DFT results

Compound; Space group; Case; Functional; Remark; Result
Cu2MgSiSe4; Pmn2_1; Cr dopant on a Mg site; r2SCAN with HSE06 band edges; further charges may be stable; "(0/-) thermodynamic transition level above the valence band edge 1.37 eV; (0/-) thermodynamic transition level below the conduction band edge 0.73 eV"
Zn3Se2S; Cc; vacant Zn site, crystallographic site 4a located at 0.02, 0.42, 0.01; r2SCAN with HSE06 band edges; -; "(-/2-) thermodynamic transition level above the valence band edge 1.15 eV; (-/2-) thermodynamic transition level below the conduction band edge 1.52 eV"